{"formula": "Li2NiO2", "sg": "P-3m1", "xc": "derived from harmonic phonons (r²SCAN, with PBE+U's Born charges)", "C_V per unit volume at 298 K (r²SCAN, harmonic) [MJ/(m³·K)]": 3.62}